Computed values

LAK on r2SCAN geometries gives an O atom (bonded to 1 In, 1 Ga and 2 Zn at 1.84 to 2.18 Å) in InGaZnO₄ (amorphous, quench rate = 270 K/ps) (defect-free, quenched sample 4) (remark: such values missed their lab check; a learned potential made the glass; the sign means little, as η is near 1) a ¹⁷O NMR quadrupolar coupling parameter C_Q of 2.36 MHz.